compound	case	method	remark	result
hydroxylated m-HfO2(-111) with terminal and bridging OH coverages of 2.3 and 2.3 nm⁻²	F atom (bonded to Hf of the surface) of reacted SF4 (split into F3S (on O) and F (on Hf)), adsorbed at an areal density of 0.76/nm²	r2SCAN ΔSCF on r2SCAN+rVV10 geometries	its lab check passed, but had no case like this; other products may be lower	BE(F 1s) relative to E_vac of the surface prior to adsorption (single-line experimental calibration) 688.83 eV
a-Ga2O3	one N2 molecule, at one cell's bottleneck, in a ring of 6 Ga and 6 O atoms, centred 1.16 Å from the nearest atom of the undisturbed glass, closest contact N to O 2.31 Å	rev-vdW-DF2 on r2SCAN+rVV10 geometries	not checked against measurements; a learned potential made the glass; bonds of the glass change; for the intact gas, which may also react with the glass; a lower path may be missing	permeation barrier (highest point on the lowest-barrier path through the glass, relative to the free gas) 5.07 eV; ETS − E_min for diffusion (TS: highest point of the easiest path through the glass, min: lowest-energy site) 3.95 eV
interstitial F near the interface of amorphous Al2O3 on amorphous InGaZn4O7	3.7 Å into the amorphous Al2O3 from interface 1, bonded to 1 Al at charge +1, bonded to 2 Al at charge -1, Fermi level at the VBM of amorphous InGaZn4O7, against F2 molecules	HSE06 hybrid DFT	one site in one model; includes a wider rearrangement of the stack; the defect moves or rebonds away from this site; its depth differs with its charge; not checked against measurements	formation energy for a defect charge of +1 -2.06 eV
cassiterite (tin dioxide)	Y-for-Sn substitution, charge 0, spin 1/2, about Cs symmetry, nucleus: Sn with 6 O at 2.03 to 2.08 Å, 4.96 Å from the atom with the most spin, mean of 2 alike	PBEsol on HSE06 geometries	-	Voronoi atomic spin population ρ -0.001 electrons